DFT results

Calculations on triclinic Cs4FeGa3S8 [P1] (temperature: 300, mass of: Cs, mass: 23.0) with Boltzmann equation in r2SCAN, with Cs's mass set to 23 (remark: without scattering by spins) yield a κ_L along b at 300 K (r2SCAN, phonon BTE, modified mass for one element) of 0.65 W m-1 K-1 and a phonon thermal conductivity in the c direction at 300 K from the BTE with r2SCAN force constants and one element assigned a different mass of 0.61 W m-1 K-1.
Calculations on the (1 1 2) facet of tetragonal YNb2Al4 [I4/mmm] with r²SCAN yield a surface energy per unit area of 1.80 J m⁻².